Computed values

BaZr<sub>4</sub>P<sub>6</sub>O<sub>24</sub> in R-3, no. 148, calculated at 300 K; r2SCAN meta-GGA; 50% quantile of the κ<sub>L</sub>-weighted phonon frequency distribution 92 cm⁻¹
ZnAuRhLa<sub>2</sub> in P2<sub>1</sub>/m, no. 11; r2SCAN meta-GGA; principal component of the electric field gradient at the gold site -17.2 ×10²¹ V/m²; Au quadrupolar asymmetry parameter η<sub>Q</sub> 0.96; size of the Au NMR quadrupolar coupling C<sub>Q</sub> 227 MHz; highest pure quadrupole resonance frequency of gold 130 MHz
IrNi<sub>4</sub>Co<sub>3</sub> in C2/m, no. 12, 193Ir Mössbauer spectrum; r2SCAN meta-GGA; Ir quadrupole splitting 1.37 mm/s; principal component of the electric field gradient at the iridium site 7.71 ×10²¹ V/m²; Ir quadrupolar asymmetry parameter η<sub>Q</sub> 1
CoSCl in Pmmn; r²SCAN+rVV10 shifted to the HSE06 gap; real part of the complex refractive index at 589 nm 3.12